Simulation summary

| compound | system | method | remark | result |
|---|---|---|---|---|
| gas-phase reaction Rh(iPr-amd)(chd) → Rh(iPr-amd) + chd | chd: 1,3-cyclohexadiene, iPr-amd: N,N'-diisopropylacetamidinato | PBE0-D3(BJ) | - | shortest Rh-C distance to the leaving ligand in the reactant 2.075 angstrom; largest Rh-C separation between the centre and the leaving ligand in the reactant 2.134 angstrom; total bond order to the leaving ligand (Wiberg-Mayer analysis) 1.88; Bader fragment charge of the leaving ligand before dissociation -0.13 e; non-ZPE-corrected dissociation energy to fragments in their unrelaxed geometries 461 kJ mol⁻¹ |
| the gas-phase dissociative electron attachment e⁻ + SiFBr3 → SiBr3 + F⁻ | - | r²SCAN-D4//ωB97X-D3(BJ) | not checked against measurements | thermochemical threshold at 0 K 2.93 eV |